Calculated properties

With rev-vdW-DF2, we obtain for the band of the Si-O stretch of O bonded to Al and Si (mixed with the Al-O stretch of O bonded to Al and Si; one mode per cell) at the reacting site after the step O-SiMe3* + Al2Me6 → O-Al2Me5* + SiMe4 (earlier: SiMe3(NMe2) binds at O-H and loses NMe2 as HNMe2) on α-cristobalite SiO2(101) slab bearing 4.9 single silanols (≡Si-OH) per square nanometer of surface (1.6 nm² supercell) (remark: the product may have lower forms) a bond length averaged over the stretching bonds of 1.600 Å.